Calculated properties

low-density a-InGaZnO4 model with ρ = 4.75 g·cm⁻³, In atom (bonded to 6 O at 2.05 to 2.42 Å), melt-quench model no. 6, without defects by DFT (r2SCAN) (remark: such values missed their lab check, which had only other elements; a learned potential made the glass) => quadrupole coupling C_Q of ¹¹⁵In 362 MHz, field-gradient asymmetry η 0.37